Calculations on an O atom (bonded to 2 Ga and 1 Zn; 3.67 Å from the defect) at interstitial H (charge +1; as a hydroxyl; nearest metals In at 2.6 Å, Zn at 2.6 Å, Ga at 2.7 Å, In at 2.8 Å and Zn at 2.8 Å) in InGaZnO4 in a low-density amorphous state at 5.24 g/cm³ with r2SCAN meta-GGA (remark: not checked against measurements; a learned potential made the glass; without the cell's charged background, about 0.2 eV higher per unit of positive charge; with the core hole its sign may differ) yield an initial-state O 1s core-level binding energy shift relative to the O average in the defect-free film of -0.46 eV and a defect-induced initial-state shift in the O 1s binding energy of the same atom of 0.15 eV.
Calculations on cadmium on the zirconium site (Cd(Zr)) in monoclinic zirconium oxide (No. 14) (charge 0, atom: O with 1 O at 1.48 Å and 3 Zr at 2.23 to 2.29 Å, 4.5 Å from the defect) with PBEsol ΔSCF on r2SCAN geometries (remark: such values missed their lab check; less sure, as charge may have moved towards the hole) yield an oxygen 1s core-electron binding energy minus its value at the same site in the defect-free lattice of 2.87 eV and an O 1s binding energy minus its site-averaged value in the defect-free lattice of 2.65 eV.